Computed values

[HSE06 on r²SCAN geometries] amorphous indium gallium zinc oxide with an atomic ratio of In:Ga:Zn = 2:1:2, Zn atom (with a share of the trapped electrons; neighbours O at 1.95, 2.00 and 2.09 Å; nearest metal Zn at 2.50 Å; 1.59 Å from the defect) at an O vacancy (charge 0; the missing O was bonded to 1 In, 1 Ga and 2 Zn; nearest metals Zn at 1.6 Å, Ga at 1.8 Å, Zn at 1.8 Å, In at 2.9 Å and Zn at 3.4 Å) (remark: such values missed their lab check; a learned potential made the glass): ⁶⁷Zn quadrupole coupling C_Q (eQV_zz/h) = 15.2 MHz, EFG asymmetry parameter η = 0.51
[r²SCAN] InGaZnO4 with an amorphous structure, Zn atom (with a share of the trapped electrons; neighbours O at 1.94, 1.99 and 1.99 Å; nearest metal In at 2.58 Å; 2.2 Å from the defect) at an O vacancy holding one H (charge -1; as H on metal; the missing O was bonded to 1 In and 3 Zn; nearest metals In at 1.4 Å, Zn at 2.2 Å, Zn at 2.4 Å, Zn at 3.0 Å and In at 3.2 Å) (remark: such values missed their lab check; a learned potential made the glass; metals trap two of the electrons, and in HSE06 such forms are almost never as stable as charge +1; includes a lasting rearrangement of the glass): ⁶⁷Zn quadrupole coupling C_Q (eQV_zz/h) = 10.9 MHz, EFG asymmetry parameter η = 0.45
[HSE06 on r²SCAN geometries] amorphous In-Zn mixed oxide with a molar In-to-Zn ratio of 1:3, Zn atom (bonded to 4 O at 1.95 to 2.04 Å) (the higher in coupling of 2 such), pristine, quenched model 1 (remark: such values missed their lab check; a learned potential made the glass): ⁶⁷Zn quadrupole coupling C_Q (eQV_zz/h) = 45.8 MHz
[HSE06 on r²SCAN geometries] amorphous Ga-Zn mixed oxide with a molar Ga-to-Zn ratio of 1:2, Zn atom (bonded to 4 O; 3.39 Å from the defect) at an O vacancy holding one H (charge +1; as H on metal; the missing O was bonded to 2 Ga and 1 Zn; nearest metals Ga at 1.7 Å, Zn at 2.9 Å, Ga at 3.0 Å, Zn at 3.4 Å and Zn at 3.4 Å) (remark: such values missed their lab check; a learned potential made the glass): ⁶⁷Zn quadrupole coupling C_Q (eQV_zz/h) = -42.6 MHz
[r²SCAN] amorphous In-Zn mixed oxide with a molar In-to-Zn ratio of 1:5, Zn atom (bonded to 4 O; to 5 O without the defect; 3.94 Å from the defect) at an O vacancy (charge 0; the missing O was bonded to 1 In and 4 Zn; nearest metals Zn at 1.7 Å, Zn at 1.7 Å, In at 2.3 Å, Zn at 2.3 Å and Zn at 2.4 Å) (remark: such values missed their lab check; a learned potential made the glass; it may ionize in a larger cell): ⁶⁷Zn quadrupole coupling C_Q (eQV_zz/h) = -12.3 MHz, EFG asymmetry parameter η = 0.85
[HSE06 on r²SCAN geometries] amorphous indium gallium zinc oxide with an atomic ratio of In:Ga:Zn = 2:1:3, Zn atom (bonded to 4 O; 3.89 Å from the defect) at interstitial H (charge +1; as a hydroxyl; nearest metals In at 2.3 Å, Zn at 2.5 Å, In at 2.6 Å, Zn at 3.0 Å and In at 3.1 Å) (remark: such values missed their lab check; a learned potential made the glass): ⁶⁷Zn quadrupole coupling C_Q (eQV_zz/h) = -25.2 MHz
[HSE06 on r²SCAN geometries] amorphous In-Zn oxide (In:Zn = 1:1), Zn atom (bonded to 4 O; 3.26 Å from the defect) at an O vacancy (charge +2; the missing O was bonded to 1 In and 3 Zn; nearest metals Zn at 1.9 Å, In at 2.1 Å, Zn at 2.2 Å, Zn at 3.1 Å and Zn at 3.2 Å) (remark: such values missed their lab check; a learned potential made the glass): ⁶⁷Zn quadrupole coupling C_Q (eQV_zz/h) = -23.0 MHz
[LAK on r²SCAN geometries] amorphous In-Ga-Zn oxide (In:Ga:Zn = 3:1:1), Zn atom (bonded to 4 O at 1.96 to 2.04 Å), defect-free, quenched sample 4 (remark: such values missed their lab check; a learned potential made the glass): ⁶⁷Zn quadrupole coupling C_Q (eQV_zz/h) = 21.1 MHz
[LAK on r²SCAN geometries] amorphous In-Ga-Zn oxide (In:Ga:Zn = 3:1:2), Zn atom (bonded to 5 O at 2.00 to 2.19 Å), defect-free, quenched sample 4 (remark: such values missed their lab check; a learned potential made the glass): ⁶⁷Zn quadrupole coupling C_Q (eQV_zz/h) = 13.9 MHz
[HSE06 on r²SCAN geometries] amorphous Ga-Zn mixed oxide with a molar Ga-to-Zn ratio of 1:1, Zn atom (bonded to 5 O; to 4 O without the defect; 2.44 Å from the defect) at interstitial H (charge -1; as a hydroxyl; nearest metals Ga at 2.4 Å, Zn at 2.4 Å, Ga at 2.7 Å, Ga at 2.8 Å and Ga at 2.8 Å) (remark: such values missed their lab check; a learned potential made the glass; metals trap two of the electrons, and in HSE06 such forms are almost never as stable as charge +1; includes a lasting rearrangement of the glass): ⁶⁷Zn quadrupole coupling C_Q (eQV_zz/h) = 22.3 MHz
[HSE06 on r²SCAN geometries] amorphous Ga-Zn mixed oxide with a molar Ga-to-Zn ratio of 2:1, Zn atom (bonded to 4 O; 3.45 Å from the defect) at an O vacancy holding one H (charge -1; as H on metal; the missing O was bonded to 3 Ga; nearest metals Ga at 1.4 Å, Ga at 1.6 Å, Ga at 2.2 Å, Ga at 3.4 Å and Zn at 3.4 Å) (remark: such values missed their lab check; a learned potential made the glass; metals trap two of the electrons, and in HSE06 such forms are almost never as stable as charge +1): ⁶⁷Zn quadrupole coupling C_Q (eQV_zz/h) = -19.5 MHz
[r²SCAN] amorphous indium gallium zinc oxide with an atomic ratio of In:Ga:Zn = 1:2:1, Zn atom (bonded to 4 O; 3.77 Å from the defect) at interstitial H (charge -1; as H on metal; nearest metals Zn at 1.8 Å, In at 1.9 Å, Zn at 2.8 Å, Ga at 3.0 Å and Zn at 3.2 Å) (remark: such values missed their lab check; a learned potential made the glass; usually not the lowest form at this charge; includes a lasting rearrangement of the glass): ⁶⁷Zn quadrupole coupling C_Q (eQV_zz/h) = -13.4 MHz, EFG asymmetry parameter η = 0.34
[r²SCAN] amorphous indium gallium zinc oxide with an atomic ratio of In:Ga:Zn = 2:3:1, Zn atom (bonded to 4 O; 3.77 Å from the defect) at an O vacancy (charge 0; the missing O was bonded to 1 In and 3 Ga; nearest metals In at 1.8 Å, Ga at 2.0 Å, Ga at 2.3 Å, Ga at 2.3 Å and Zn at 3.5 Å) (remark: such values missed their lab check; a learned potential made the glass): ⁶⁷Zn quadrupole coupling C_Q (eQV_zz/h) = -27.7 MHz, EFG asymmetry parameter η = 0.10
[r²SCAN] amorphous indium gallium zinc oxide with an atomic ratio of In:Ga:Zn = 4:1:1, Zn atom (bonded to 4 O; to 5 O without the defect; 2.59 Å from the defect) at an O vacancy (charge +2; the missing O was bonded to 3 In and 1 Zn; nearest metals In at 2.4 Å, In at 2.6 Å, Zn at 2.6 Å, In at 2.7 Å and In at 3.3 Å) (remark: such values missed their lab check; a learned potential made the glass): ⁶⁷Zn quadrupole coupling C_Q (eQV_zz/h) = 38.3 MHz, EFG asymmetry parameter η = 0.52
[HSE06 on r²SCAN geometries] amorphous indium gallium zinc oxide with an atomic ratio of In:Ga:Zn = 5:1:6, Zn atom (bonded to 4 O; 3.57 Å from the defect) at an O vacancy holding one H (charge +1; as H on metal; the missing O was bonded to 1 In, 1 Ga and 2 Zn; nearest metals Ga at 1.8 Å, Zn at 2.0 Å, In at 2.1 Å, Zn at 2.7 Å and Zn at 3.0 Å) (remark: such values missed their lab check; a learned potential made the glass): ⁶⁷Zn quadrupole coupling C_Q (eQV_zz/h) = 8.4 MHz
[r²SCAN] amorphous Ga-Zn mixed oxide with a molar Ga-to-Zn ratio of 1:5, Zn atom (bonded to 4 O; 3.95 Å from the defect) at an O vacancy (charge 0; the missing O was bonded to 4 Zn; nearest metals Zn at 1.5 Å, Zn at 1.7 Å, Zn at 2.0 Å, Zn at 2.1 Å and Zn at 2.8 Å) (remark: such values missed their lab check; a learned potential made the glass): ⁶⁷Zn quadrupole coupling C_Q (eQV_zz/h) = -14.9 MHz, EFG asymmetry parameter η = 0.80
[LAK on r²SCAN geometries] amorphous indium gallium zinc oxide with an atomic ratio of In:Ga:Zn = 2:1:1, Zn atom (bonded to 4 O; 3.95 Å from the defect) at an O vacancy holding one H (charge -1; as H on metal; the missing O was bonded to 1 In, 1 Ga and 1 Zn; nearest metals In at 2.2 Å, In at 2.6 Å, Ga at 3.3 Å, Zn at 3.6 Å and Ga at 3.8 Å) (remark: such values missed their lab check; a learned potential made the glass; it may ionize in a larger cell; metals trap two of the electrons, and in HSE06 such forms are almost never as stable as charge +1; includes a lasting rearrangement of the glass): ⁶⁷Zn quadrupole coupling C_Q (eQV_zz/h) = 29.0 MHz
[LAK on r²SCAN geometries] amorphous indium gallium zinc oxide with an atomic ratio of In:Ga:Zn = 1:3:6, Zn atom (bonded to 4 O; to 5 O without the defect; 3.99 Å from the defect) at interstitial H (charge -1; as a hydroxyl; nearest metals Ga at 2.3 Å, Zn at 2.4 Å, Zn at 2.7 Å, Zn at 2.8 Å and In at 3.0 Å) (remark: such values missed their lab check; a learned potential made the glass; metals trap two of the electrons, and in HSE06 such forms are almost never as stable as charge +1): ⁶⁷Zn quadrupole coupling C_Q (eQV_zz/h) = -18.3 MHz
[HSE06 on r²SCAN geometries] amorphous indium gallium zinc oxide with an atomic ratio of In:Ga:Zn = 1:1:2, Zn atom (bonded to 4 O at 1.93 to 2.09 Å), pristine, quenched model 2 (remark: such values missed their lab check; a learned potential made the glass; the sign means little, as η is near 1): ⁶⁷Zn quadrupole coupling C_Q (eQV_zz/h) = -16.0 MHz
[HSE06 on r²SCAN geometries] amorphous Ga-Zn mixed oxide with a molar Ga-to-Zn ratio of 5:1, Zn atom (bonded to 4 O; 2.85 Å from the defect) at an O vacancy (charge +2; the missing O was bonded to 3 Ga and 1 Zn; nearest metals Ga at 2.1 Å, Ga at 2.3 Å, Ga at 2.8 Å, Zn at 2.9 Å and Ga at 3.1 Å) (remark: such values missed their lab check; a learned potential made the glass; includes a lasting rearrangement of the glass): ⁶⁷Zn quadrupole coupling C_Q (eQV_zz/h) = 24.8 MHz
[LAK on r²SCAN geometries] amorphous indium gallium zinc oxide with an atomic ratio of In:Ga:Zn = 4:2:3, Zn atom (bonded to 4 O; 3.26 Å from the defect) at interstitial H (charge +1; as a hydroxyl; nearest metals Ga at 2.3 Å, Zn at 2.4 Å, Ga at 2.8 Å, In at 3.1 Å and Zn at 3.2 Å) (remark: such values missed their lab check; a learned potential made the glass): ⁶⁷Zn quadrupole coupling C_Q (eQV_zz/h) = 51.7 MHz
[HSE06 on r²SCAN geometries] amorphous indium gallium zinc oxide with an atomic ratio of In:Ga:Zn = 1:3:2, Zn atom (bonded to 4 O at 1.87 to 2.06 Å), pristine, quenched model 3 (remark: such values missed their lab check; a learned potential made the glass): ⁶⁷Zn quadrupole coupling C_Q (eQV_zz/h) = 27.0 MHz
[HSE06 on r²SCAN geometries] amorphous In-Zn mixed oxide with a molar In-to-Zn ratio of 1:2, Zn atom (bonded to 5 O; 2.96 Å from the defect) at interstitial H (charge -1; as a hydroxyl; nearest metals Zn at 2.4 Å, In at 2.4 Å, In at 2.8 Å, Zn at 3.0 Å and In at 3.0 Å) (remark: such values missed their lab check; a learned potential made the glass; it may ionize in a larger cell; metals trap two of the electrons, and in HSE06 such forms are almost never as stable as charge +1): ⁶⁷Zn quadrupole coupling C_Q (eQV_zz/h) = 11.8 MHz